Calculated properties

Task: estimate the DD-PBE0 on HSE06 geometries result for Pd on Zn's site in wurtzite ZnO (space group P63mc) (charge 0, spin 1, about Cs symmetry, nucleus: Zn with 4 O at 1.96 to 1.99 Å, 3.12 Å from the atom with the most spin, mean of 2 alike).
Answer: ⁶⁷Zn quadrupolar coupling constant CQ -4.24 MHz and Voronoi spin population of the atom 0.003 electrons

Q: What does r2SCAN on HSE06 geometries give for Ta on Sn's site next to Zn on Sn's site in rutile SnO2 (space group P42/mnm) (charge +1, spin 1, about C1 symmetry, nucleus: Zn with 4 O at 1.94 to 2.22 Å, part of the defect, 2.31 Å from the atom with the most spin)?
A: The ⁶⁷Zn quadrupolar coupling constant CQ is 19.9 MHz and the Voronoi spin population of the atom is 0.006 electrons.